Ni3Fe in Pmmn by MEAM (force field) -> energy relative to the R-3m structure -50.92 meV/atom